clean NiAl(110), N atom (bonded to 2 C and Ti; one of 2 alike) of intact adsorbed Ti(NMe2)4, coverage 1.08 per nm² by PBEsol ΔSCF on r²SCAN+rVV10 geometries (remark: its lab check passed, but had no case like this; the hole is probably overscreened in this small cell) => binding energy of the N 1s photoemission line (zero at the Fermi level, calibrated using one measured line) 398.39 eV
non-crystalline SiO2 carrying 4.1 OH per nm² of surface, N atom (in C4H12N, which has no bond to the surface; bonded to 3 H and C; donating 2 H bonds to O) of reacted tBuNH2 (turned into C4H12N (with H from the slab, with no bond to the surface)), coverage 0.69 per nm² by HSE06 ΔSCF on r²SCAN+rVV10 geometries (remark: its lab check passed, but had no case like this; one small patch, and a learned potential made the glass; the surface is metastable, as it has a lower form; other products may be lower) => binding energy E_b of the nitrogen 1s level with respect to the vacuum level of the surface without adsorbates (calibrated to one measured line) 407.36 eV
clean RuAl(110), N atom (bonded to C and N, and to Ru of the surface) of intact adsorbed benzotriazole, coverage 1.00 per nm² by PBEsol ΔSCF on r²SCAN+rVV10 geometries (remark: its lab check passed, but had no case like this) => binding energy of the N 1s photoemission line (zero at the Fermi level, calibrated using one measured line) 399.51 eV
β-Si3N4(0001) slab terminated by 6.0 NH2 and 6.0 NH per square nanometer of surface, N atom (in C4H12NSi; bonded to 2 C and Si) of the adsorbed product of the step N-H* + SiH2(NEt2)2 → N-SiH2(NEt2)* + HNEt2, coverage 0.67 per nm² by HSE06 ΔSCF on r²SCAN+rVV10 geometries (remark: its lab check passed, but had no case like this; the product may have lower forms) => binding energy E_b of the nitrogen 1s level with respect to the vacuum level of the surface without adsorbates (calibrated to one measured line) 402.55 eV, N 1s BE shift from the substrate signal 2.12 eV